Nb₃TaRb₄N₈ [P4̄, No. 81] by SevenNet-l3i5 (machine-learned potential) (remark: without LO-TO splitting) → highest zone-center phonon 1004 cm-1